DFT results

4H-SiC [P63mc], Be on Si's site next to Mg on Si's site, 4H polytype, charge 0, spin 1, on the hexagonal site of Si and the hexagonal site of Si, about C1 symmetry, nucleus: C with 3 Si at 1.85 to 1.86 Å and 1 Mg at 2.16 Å, 3.39 Å from the atom with the most spin | PBEsol on HSE06 geometries (remark: may be spin-contaminated) | isotropic HFCC for ¹³C 11.9 MHz | b(¹³C) (where A∥ = a + 2b) 11.9 MHz | Voronoi atomic spin population ρ 0.269 electrons
diamond (carbon), Sb(C) defect, charge 0, spin 1/2, about C3v symmetry, nucleus: C with 3 C at 1.51 Å and 1 Sb at 1.89 Å, 1.89 Å from the atom with the most spin | DD-PBE0 on HSE06 geometries (remark: the cell is far too small for this state) | isotropic HFCC for ¹³C 43.7 MHz | b(¹³C) (where A∥ = a + 2b) 0.79 MHz | Voronoi atomic spin population ρ 0.015 electrons